Crystal	Symmetry	System	Theory	Theoretical band gap [eV]
hexagonal BaCdOPo	P6_3mc	-	HISS	1.77
monoclinic YSc5S6(010)	C2/m	16.5 Å film	HISS+SOC	0.00
Ag3Zn3Al2	C2/m	(010) surface, 4.6 Å film	PBEsol	0.00
tetragonal YRe4Si2	P4_2/mnm	-	r2SCAN	0.00